{"compound": "ordered Hg0.5Cd0.5S0.5Te0.5", "space_group": "#115", "method": "PBE+D3(BJ)", "lowest zone-centre optic mode frequency (negative when imaginary) [cm^-1]": 11.18}
{"compound": "silver gold yttrium oxide AgAuY2O4", "space_group": "#187", "method": "MACE-MPA-0 (machine-learned potential)", "lowest zone-centre optic mode frequency (negative when imaginary) [cm^-1]": 38.72}
{"compound": "ZnCd3Te4", "space_group": "P-43m", "system": "-1.2% uniaxial strain along [110]", "method": "MACE-MPA-0 (machine-learned potential)", "lowest zone-centre optic mode frequency (negative when imaginary) [cm^-1]": 31.92}
{"compound": "Mg4ZrSiO8", "space_group": "C2/m", "method": "SevenNet-l3i5 (machine-learned potential)", "lowest zone-centre optic mode frequency (negative when imaginary) [cm^-1]": 108.9}
{"compound": "intermetallic LaGa2", "space_group": "#191", "system": "on the lattice of LaCu2", "method": "MACE-MPA-0 (machine-learned potential)", "lowest zone-centre optic mode frequency (negative when imaginary) [cm^-1]": 60.40}
{"compound": "Al3As2Sb", "space_group": "#44", "system": "+1.6% uniaxial strain along [100]", "method": "PBEsol", "lowest zone-centre optic mode frequency (negative when imaginary) [cm^-1]": 72.43}
{"compound": "ordered Ge0.5Si0.5O2", "space_group": "#113", "system": "+1.5% uniaxial strain along [001]", "method": "PBEsol", "lowest zone-centre optic mode frequency (negative when imaginary) [cm^-1]": 190.3, "mean electronic dielectric constant ε∞": 3.942, "long-wavelength index of refraction (isotropic average)": 1.985, "double refraction (ne − no)": 0.079}
{"compound": "NiY2O4", "space_group": "I4/mmm", "method": "MACE-MPA-0 (machine-learned potential)", "lowest zone-centre optic mode frequency (negative when imaginary) [cm^-1]": -65.12}
{"compound": "intermetallic Ag2Cu3Al3", "space_group": "#12", "method": "PET-OMat-S (machine-learned potential)", "lowest zone-centre optic mode frequency (negative when imaginary) [cm^-1]": -67.11}
{"compound": "potassium indium selenide KInSe2", "space_group": "#122", "method": "PBE", "lowest zone-centre optic mode frequency (negative when imaginary) [cm^-1]": 42.19}
{"compound": "ordered Ca0.5Sr0.5GeO3", "space_group": "#123", "method": "rigid-ion Morse (force field)", "lowest zone-centre optic mode frequency (negative when imaginary) [cm^-1]": 144.5}
{"compound": "ordered Mg0.5Zn0.5O", "space_group": "#164", "system": "+1.2% uniaxial strain along [11-20]", "method": "PBEsol", "lowest zone-centre optic mode frequency (negative when imaginary) [cm^-1]": 78.75}
{"compound": "magnesium mercury zinc telluride MgHgZnTe3", "space_group": "#156", "system": "-1.5% biaxial strain in the (0001) plane", "method": "MACE-MPA-0 (machine-learned potential)", "lowest zone-centre optic mode frequency (negative when imaginary) [cm^-1]": 24.57}
{"compound": "magnesium gallium arsenide MgGa2As2", "space_group": "#166", "method": "MACE-MPA-0 (machine-learned potential)", "lowest zone-centre optic mode frequency (negative when imaginary) [cm^-1]": 62.46}
{"compound": "PbSiAsSb", "space_group": "#160", "method": "LDA", "lowest zone-centre optic mode frequency (negative when imaginary) [cm^-1]": 39.04}
{"compound": "ordered Mg0.5Cd0.5Se", "space_group": "#160", "method": "MACE-MPA-0 (machine-learned potential)", "lowest zone-centre optic mode frequency (negative when imaginary) [cm^-1]": 45.17}
{"compound": "tantalum phosphide TaP", "space_group": "#187", "system": "+2.4% biaxial strain in the (0001) plane", "method": "LDA", "lowest zone-centre optic mode frequency (negative when imaginary) [cm^-1]": 339.1}
{"compound": "gamma-GaSe", "method": "PBE+D3(BJ)", "lowest zone-centre optic mode frequency (negative when imaginary) [cm^-1]": 55.18}
{"compound": "Cd2SSe", "space_group": "P-4m2", "system": "+4.5% biaxial strain in the (001) plane, other dimensions held", "method": "PET-OMat-S (machine-learned potential)", "lowest zone-centre optic mode frequency (negative when imaginary) [cm^-1]": 52.70}
{"compound": "GaAl3N4", "space_group": "P-4m2", "system": "at 15 GPa", "method": "PBEsol", "lowest zone-centre optic mode frequency (negative when imaginary) [cm^-1]": 184.1, "mean electronic dielectric constant ε∞": 4.747, "long-wavelength index of refraction (isotropic average)": 2.179, "double refraction (ne − no)": 0.002}
{"compound": "willemite-II Si3N4", "space_group": "#220", "system": "-1.5% biaxial strain in the (111) plane", "method": "PBE", "lowest zone-centre optic mode frequency (negative when imaginary) [cm^-1]": 272.6, "mean electronic dielectric constant ε∞": 4.670, "expt.": "unstrained Si3N4 (amorphous): electronic permittivity = 4.2"}
{"compound": "ordered Ba0.5Ca0.5SnO3", "space_group": "#38", "system": "on the lattice of BaCaTi2O6", "method": "PBEsol", "lowest zone-centre optic mode frequency (negative when imaginary) [cm^-1]": -95.19, "mean electronic dielectric constant ε∞": 4.238, "long-wavelength index of refraction (isotropic average)": 2.059}
{"compound": "sodium gold nitride NaAu2N", "space_group": "#123", "method": "RPBE", "lowest zone-centre optic mode frequency (negative when imaginary) [cm^-1]": -143.2}
{"compound": "Co4Cu3Al7", "space_group": "P3m1", "method": "MACE-MPA-0 (machine-learned potential)", "lowest zone-centre optic mode frequency (negative when imaginary) [cm^-1]": 34.34}
{"compound": "tungsten molybdenum nitride WMo2N3", "space_group": "#194", "method": "PET-MAD-S 1.6 (machine-learned potential)", "lowest zone-centre optic mode frequency (negative when imaginary) [cm^-1]": 69.33}
{"compound": "PbGeC2", "space_group": "#115", "system": "+1% uniaxial strain along [110]", "method": "PBEsol", "lowest zone-centre optic mode frequency (negative when imaginary) [cm^-1]": 134.6}
{"compound": "ordered Na0.5Li0.5Br", "space_group": "#123", "method": "PET-MAD-S 1.6 (machine-learned potential)", "lowest zone-centre optic mode frequency (negative when imaginary) [cm^-1]": 21.56}
{"compound": "calcium titanium tin oxide Ca3Ti2SnO9", "space_group": "#38", "method": "MACE-MPA-0 (machine-learned potential)", "lowest zone-centre optic mode frequency (negative when imaginary) [cm^-1]": 117.5}
{"compound": "gold copper oxide AuCuO4", "space_group": "#38", "method": "MACE-MPA-0 (machine-learned potential)", "remark": "doubtful: it relaxed to a cell whose proportions differ from the given one's by over 8%", "lowest zone-centre optic mode frequency (negative when imaginary) [cm^-1]": 15.24}
{"compound": "cesium lithium bismuth chloride Cs2LiBiCl6", "space_group": "#123", "method": "PBE", "lowest zone-centre optic mode frequency (negative when imaginary) [cm^-1]": -42.88}
{"compound": "macedonite (PbTiO3)", "system": "+3.6% biaxial strain in the (100) plane", "method": "PBEsol", "remark": "doubtful", "lowest zone-centre optic mode frequency (negative when imaginary) [cm^-1]": 65.18}
{"compound": "ordered Ga0.625Al0.375Se", "space_group": "#156", "system": "+2% biaxial strain in the (0001) plane, other dimensions held", "method": "PBE+D3(BJ)", "lowest zone-centre optic mode frequency (negative when imaginary) [cm^-1]": 12.38}